Computed values

1. O$_3$ on unpassivated, bare Ag(111), associative (non-dissociative) adsorption at 0.87 nm⁻²: rev-vdW-DF2 shortest O(adsorbate)-Ag(surface) bond length 2.23 angstrom